First-principles data

| crystal | space group | system | functional | remark | formation enthalpy [eV] |
|---|---|---|---|---|---|
| Zn2Ga | I4/mmm | neutral zinc-on-gallium antisite (ZnGa), in the gallium-rich limit, using a cell of 27 atoms | DFT-HSE06 | doubtful: it includes the strain energy of another functional's geometry | -0.16 |
| Zr2MoSi6 | C222 | neutral zirconium vacancy (VZr), 36-atom supercell, referenced to the pure elements | DFT (LDA) | doubtful: it includes the strain energy of another functional's geometry | 4.57 |
| Ca4Cu | P-1 | neutral calcium vacancy (VCa) (7-fold site), in the copper-rich limit, using a cell of 30 atoms | vdW-DF3-opt2 | doubtful: it includes the strain energy of another functional's geometry | 1.19 |
| Pd12Ag3Cu | P4/mmm | neutral Pd-on-Ag antisite (site 1 of 2), 32-atom cell, from the pure elements | BEEF-vdW | doubtful: it includes the strain energy of another functional's geometry | 0.04 |
| ZrTaCo4 | F-43m | neutral Ta-on-Zr antisite, 24-atom cell, from the pure elements | DFT-r2SCAN | - | 0.00 |
| Ta4CuTe4Se4 | F-43m | neutral selenium vacancy (VSe), 52-atom supercell, referenced to the pure elements | DFT-r2SCAN | - | 3.63 |
| WVS3Se | Imm2 | neutral W vacancy, 24-atom cell, from the pure elements | DFT-r2SCAN | doubtful: it includes the strain energy of another functional's geometry | 6.06 |
| InGa3S4 | R3m | neutral S interstitial, 32-atom cell, from the pure elements | vdW-DF-C09 | doubtful: it includes the strain energy of another functional's geometry | 1.65 |
| ZrNb2N3 | R32 | neutral zirconium vacancy (VZr), 48-atom supercell, referenced to the pure elements | DFT-r2SCAN | - | 2.78 |
| ScZrSi | P4/nmm | neutral silicon vacancy (VSi), 24-atom supercell, referenced to the pure elements | vdW-DF3-opt1 | - | 3.24 |
| V2WSi6 | C222 | neutral tungsten vacancy (Vac_W), 36-atom supercell, referenced to the pure elements | vdW-DF2 | doubtful: it includes the strain energy of another functional's geometry | 1.49 |
| CdPtRh2O6 | Cmmm | neutral platinum-on-rhodium antisite (PtRh), 30-atom supercell, referenced to the pure elements | SevenNet-l3i5 (machine-learned potential) | - | 0.43 |
| TiTa3V8 | P3m1 | neutral tantalum vacancy (Vac_Ta) (next to 1 Ta, 3 Ti and 12 V), 36-atom supercell, referenced to the pure elements | r2SCAN+rVV10 | - | 5.75 |
| CaScCu2Ge2 | P-3m1 | neutral copper-on-scandium antisite (CuSc), 24-atom supercell, referenced to the pure elements | DFT-HSE06 | doubtful: it includes the strain energy of another functional's geometry | 2.83 |
| LaAu5Ga2Sn | P4/mmm | neutral Au vacancy (8-fold site), 36-atom cell, from the pure elements | DFT-r2SCAN | doubtful: a reported test of magnetic order or of stability may not show what is said of it | 0.61 |
| Y6GaBi2 | P-62m | neutral Y vacancy (11-fold site), 27-atom cell, from the pure elements | DFT-r2SCAN | - | 1.72 |
| ordered AlP0.8Sb0.2 | Cm | neutral phosphorus vacancy (VP) (site 3 of 4), 30-atom supercell, referenced to the pure elements | DFT-r2SCAN | - | 4.80 |
| CuGaSi2O6 | R3 | neutral oxygen vacancy (VO) (next to 1 Cu and 2 Si), 40-atom supercell, referenced to the pure elements | MACE-MPA-0 (machine-learned potential) | - | 4.47 |
| CdZrF6 | Fm-3m | neutral fluorine self-interstitial (F_i), 32-atom supercell, referenced to the pure elements | DFT-r2SCAN | - | 1.37 |
| In5AlAs4Sb2 | P3m1 | neutral indium-on-arsenic antisite (InAs) (site 2 of 4), 36-atom supercell, referenced to the pure elements | DFT-r2SCAN | - | 2.42 |
| ZnGa2SSe3 | P1 | neutral selenium vacancy (VSe) (site 1 of 3), 35-atom supercell, referenced to the pure elements | DFT-PBEsol | - | 2.45 |
| ordered Sn0.25Ge0.6875Si0.0625 | P3m1 | neutral germanium vacancy (VGe) (site 6 of 11), 48-atom supercell, referenced to the pure elements | DFT-r2SCAN | - | 2.69 |
| TlCr5Se8 | C2/m | neutral thallium self-interstitial (Tl_i), 28-atom supercell, referenced to the pure elements | MACE-MPA-0 (machine-learned potential) | - | 0.76 |
| PtNi5GeSi5 | Pm | neutral nickel vacancy (VNi) (site 3 of 5), 24-atom supercell, referenced to the pure elements | PET-OMat-S (machine-learned potential) | - | 1.57 |
| Pt7Ag5 | C2/m | neutral Pt vacancy (next to 6 Ag and 6 Pt), 36-atom cell, Ag-rich | AM05 | doubtful: it includes the strain energy of another functional's geometry | 2.18 |
| Ba2PdCu3Sb4 | P-4m2 | neutral antimony vacancy (VSb) (site 1 of 3), 30-atom supercell, referenced to the pure elements | PET-OMat-S (machine-learned potential) | - | 0.78 |
| Au5Ag4In3 | Cm | neutral indium vacancy (VIn) (next to 3 Ag, 3 Au and 6 In), 36-atom supercell, referenced to the pure elements | DFT-r2SCAN | doubtful: a label or description may not fit the structure that was computed | 0.60 |
| MgScCuZn | F-43m | neutral zinc-on-scandium antisite (ZnSc), 32-atom supercell, referenced to the pure elements | DFT-PBEsol | - | 1.60 |
| Li2BiSbTe4 | P2/m | neutral F interstitial, 32-atom cell, from the pure elements | PET-MAD-S 1.6 (machine-learned potential) | - | -2.78 |
| Sn2Pt2S5Se3 | Pm | neutral tin vacancy (VSn) (next to 5 S and 1 Se), 24-atom supercell, referenced to the pure elements | HSE06+D3(BJ) | doubtful: it includes the strain energy of another functional's geometry | 6.47 |
| GeSi4C4Sn | I-4 | neutral silicon vacancy (VSi), 40-atom supercell, referenced to the pure elements | rVV10 | doubtful: it includes the strain energy of another functional's geometry | 2.91 |
| NiC2N2S2 | C2/m | neutral nitrogen vacancy (VN), 42-atom supercell, referenced to the pure elements | vdW-DF | doubtful: it includes the strain energy of another functional's geometry | 1.91 |